At the HSE06 on r2SCAN geometries level, V on Si's site at the 30° Shockley partial in Si (space group Fd-3m) (Burgers vector 1/6⟨112⟩, line along ⟨110⟩, glide plane (111), core structure: glide set, with its core atoms paired along the line, one defect per 15.4 Å of line) (remark: not checked against measurements) shows a thermodynamically stable defect charge state at the core, midgap Fermi level of -1 e, a stable q (bulk site, E_F − E_V = E_g/2) of -1 e, a (0/-1) transition level above the bulk valence band maximum for the defect at the dislocation core of 0.56 eV and an ε(0/-1) − E_VBM in the bulk of 0.23 eV.